When substitutional Mn on the Si site (Mn(Si)) in zinc-blende Si₀.₅Ge₀.₅ (site fraction 1/16) is calculated with LDA (remark: doubtful: it includes the strain energy of another functional's geometry), the substitution energy is 2.37 eV.

We ran SCAN on a (0001)-oriented alpha-quartz SiO₂ surface (film thickness 9.2 Å) (remark: doubtful: it includes the strain energy of another functional's geometry) and found that its surface energy is 2.53 J/m2. When SiO2 (quartz, P3121) is measured, the mean surface energy is 0.78 J/m² (powder).

We ran PBEsol on the (10-10) surface of wurtzite InN [P63mc] (12.3 Å film) and found that its ionization energy is 5.19 eV.

When a (112̄0)-oriented LuLaO₃ surface [P3m1, No. 156] (film thickness 7.5 Å) is calculated with PBE, the surface energy is 0.93 J/m2.

When zinc-blende SnC is calculated with PBE, the lattice constant a is 5.087 Å, the density is 6.594 g/cm³, the mean distance to the nearest neighbour is 2.203 Å and the mean distance from Sn to its 4 nearest neighbours is 2.203 Å.

When substitutional Cu on the Cd site (Cu(Cd)) in HgCdSTe [R3m, No. 160] (site fraction 1/7) is calculated with PBEsol+D3(BJ)+U (remark: doubtful), the net spin moment of the cell is 0.008 μB and the largest spin moment on one atom is 0.001 μB.

We ran rSCAN on MoNbS₄ [Pmma, No. 51] (remark: doubtful: it includes the strain energy of another functional's geometry) and found that its formation energy is -1.10 eV/atom.

When a neutral vacancy on the Ag sublattice (V(Ag)) (site 1 of 7) in Ag₇Au [Pmm2, No. 25] (32-atom cell, Ag-rich growth conditions) is calculated with PET-OMat-S (machine-learned potential), the formation energy is 0.70 eV.

When substitutional Cd on the Al site (Cd(Al)) (site 1 of 4) in GaAl₂N₃ [P3m1, No. 156] (site fraction 1/16) is calculated with r2SCAN+rVV10, the net spin moment of the cell is 1 μB and the largest spin moment on one atom is 0.225 μB.

When a (1 1 0)-oriented B2 FeCo surface [Pm3̄m, No. 221] (film thickness 11.9 Å) is calculated with LDA, the net magnetic moment is 2.20 μB/atom.

We ran PBEsol on Al₃NbTi₂ [P3̄m1, No. 164] and found that its lattice constant a is 4.508 Å, its lattice constant c is 5.484 Å, its density is 4.639 g/cm³, its mean distance to the nearest neighbour is 2.667 Å and its shortest distance between two atoms is 2.629 Å.

When a (101) film of MnGa (about 9 Å thick ({111} on the underlying cubic axes), with Sn for the outermost Ga) is calculated with PBE, the work function is 4.07 eV.

When a (0001)-oriented Rh₃W surface [P6₃/mmc, No. 194] (film thickness 8.7 Å) is calculated with PBE, the surface energy is 2.58 J/m2.

When a neutral vacancy on the As sublattice (V(As)) (next to 4 Ga) in AlGa₅As₆ [C222, No. 21] (pure-element reservoirs, 24-atom supercell) is calculated with SCAN (remark: doubtful: it includes the strain energy of another functional's geometry), the formation energy is 3.64 eV.

We ran RPBE on the (101) surface of SrNi2As2 [I4/mmm] (7.6 Å film) and found that its work function is 4.09 eV.

We ran PBEsol on Ta₂HfC₃ [P3̄m1, No. 164] and found that its bulk modulus is 318 GPa.

When a (0001)-oriented In₃Ag₂ surface [P3̄m1, No. 164] (film thickness 5.8 Å) is calculated with PBEsol (remark: doubtful), the work function is 4.13 eV.

We ran PBE on Y₄P₃S [Pm3̄m, No. 221] and found that its density of states within about 0.4 eV of the Fermi level is 0.203 states/eV per atom, its shear modulus (Hill average) is 61.31 GPa, its Young's modulus (Hill average) is 149.7 GPa, its highest zone-centre vibration of the computed cell is 287.2 cm⁻¹ and its energy of mixing from YS and YP in the Fm-3m structure is -61.15 meV/atom.

We ran PBEsol on a (0 0 1)-oriented NiCoB₂ surface [P2₁/m, No. 11] (film thickness 16.0 Å) and found that its surface energy is 2.59 J/m2.

We ran PBEsol on NbZrTi₂Ge₂Si₆ [C222, No. 21] and found that its mean distance from Zr to its 10 nearest neighbours is 2.758 Å.

When the (11-20) surface of WC-type NbN [P-6m2] (5.9 Å film) is calculated with LDA (remark: doubtful: it includes the strain energy of another functional's geometry), the surface energy is 3.26 J/m2.

When a neutral P-on-Ga antisite defect (P(Ga)) in CuAu-ordered In₀.₅Ga₀.₅P [P4̄m2, No. 115] (32-atom supercell) is calculated with PBE, the mean outward shift of the defect site's first shell of neighbours is 0.020 Å and the largest shift of a host atom is 0.042 Å.

When a (1 0 0)-oriented SnMg₂SiN₄ surface [I4̄, No. 82] (film thickness 4.7 Å) is calculated with HSE06@PBE, the computed smallest direct gap is 1.748 eV.

When LiNaH₄N₂ [Fdd2, No. 43] is calculated with PET-MAD-S 1.6 (machine-learned potential), the formation energy is -0.46 eV/atom.

When a (0 0 1)-oriented PtCo surface [Pmma, No. 51] (film thickness 18.2 Å) is calculated with PBEsol, the work function is 5.37 eV.

We ran SCAN on a neutral vacancy on the Ni sublattice (V(Ni)) in NiTiSi₄ [R3̄m, No. 166] (24-atom supercell) and found that its density of states within about 0.4 eV of the Fermi level is 0.363 states/eV per atom.

When a neutral vacancy on the Al sublattice (V(Al)) (site 5 of 8) in ordered AlSe₀.₆₂₅S₀.₃₇₅ [P3m1, No. 156] (48-atom supercell) is calculated with PBE+D3(BJ) (remark: doubtful: the moment doesn't fit the electron count, so bands are partly filled on this k-mesh), the computed widest gap near the Fermi level is 0.530 eV and the computed gap between filled and empty levels is 0.000 eV.

When AlScYN₃ [Pmmm, No. 47] is calculated with PBE, the volume is 11.8 Å³/atom.

When a (0001)-oriented hexagonal GeO₂ surface (film thickness 7.6 Å) is calculated with PBE, the ionization energy is 8.26 eV.

When F substituting for O (next to 2 Re) in WReO6 [P4/mmm] (1 in 24) is calculated with PBE, the density of states within about 0.4 eV of the Fermi level is 0.210 states/eV per atom.

When Te₂As₂S [C2/m, No. 12] is calculated with PET-OMat-S+D3(BJ) (machine-learned potential) (remark: doubtful: it relaxed to a cell whose proportions differ from the given one's by over 8%), the lowest optical phonon at the zone centre (negative if imaginary) is -37.36 cm⁻¹.

When a (110) film of NiRu (roughly 9 Å in thickness, a {100} face of the cubic parent, outermost ruthenium substituted with tungsten) is calculated with PW91, the work function is 4.22 eV.